DFT results

[LDA] titanium hafnium oxide TiHfO4 (space group F-43m): frequency of the lowest Γ-point optical mode (negative values denote imaginary frequencies) = 43.29 cm⁻¹, orientationally averaged electronic relative permittivity εr,∞ = 2.736, directionally averaged long-wavelength refractive index = 1.654, extraordinary minus ordinary refractive index = 0.000 [experimental value: TiHfO4 (orthorhombic, Pbcn): refractive index 2.08 (film, at 550 nm, as deposited, XPS Hf:Ti 0.48:0.52)]
[SevenNet-0 (machine-learned potential)] Ni3PdGe4 (space group Pm): frequency of the lowest Γ-point optical mode (negative values denote imaginary frequencies) = 64.27 cm⁻¹